DFT results

Compound	Space group	Case	Theory	Remark	Result
Mo₂VReS₈	Pmm2	(010)-plane biaxial strain: -2.4%	r2SCAN+D3(BJ)	-	theoretical energy gap 0.0 eV
La₂ScAlO₆	R3̄	-	PBEsol	doubtful	reciprocal of the direction-averaged inverse hole effective mass 0.989 m0
SrGa₂P₂	P6₃/mmc	-	vdW-DF-C09	-	C44 44.55 GPa; Voigt-Reuss-Hill Poisson ratio ν_VRH 0.215; v_L (polycrystal) 5.389 km/s; v_t (polycrystal) 3.248 km/s; elastic-constant Debye temperature T_D 379.9 K
Pt₂Pd₂GeSi₃	Pm	-	r2SCAN	-	shortest Pd–neighbor distance in the first coordination shell 2.431 angstrom; longest Pd–neighbour distance in the first coordination sphere 2.986 angstrom
Si₂GeO₆	C2	(010)-plane biaxial strain: +1.6%	r2SCAN	-	theoretical lowest direct band-gap energy E_dir 5.280 eV
SnTe (tin telluride)	Fm3̄m	using the GeTe cell parameters	r2SCAN	-	Voigt–Reuss–Hill shear modulus 34.53 GPa; E_Hill 92.24 GPa; C11 254.1 GPa; C12 13.25 GPa; C44 9.57 GPa; Voigt-Reuss-Hill Poisson ratio ν_VRH 0.336
InTaO4	Cmmm	-	PBE0@PBE	-	theoretical lowest direct band-gap energy E_dir 5.011 eV
Mg₂CdZnO₄	P4mm	uniaxially strained by -0.8% along [110]	MACE-MPA-0 (machine-learned potential)	-	softest optical mode frequency at q = 0 (negative if unstable) 79.17 cm-1
HfWNi₂	Pmmm	-	SevenNet-l3i5 (machine-learned potential)	doubtful: it relaxed to a cell whose proportions differ from the given one's by over 8%	heat of formation -0.1 eV per atom
CrTi₂VC₄	C2/m	(100)-plane biaxial strain: +1.6%	MACE-MPA-0 (machine-learned potential)	-	V/N 9 Å3/atom
Pb3TiZr2O9	Cmmm	at 12 GPa	SevenNet-l3i5 (machine-learned potential)	-	V/N 13 Å3/atom
HgZnS₂	P3m1	(101̄0)-plane biaxial strain: +0.5%	HSE06@PBE	-	theoretical energy gap 1.4 eV